Within TASK, a neutral S vacancy in CrAg3S4 (I-42m) (32-atom cell) is found to have a density of states within about 0.4 eV of the Fermi level of 0.376 states/eV per atom, a spin polarisation near the Fermi level of 60.68 %, a net spin moment of the cell of 5.569 μB and a largest spin moment on one atom of 2.744 μB.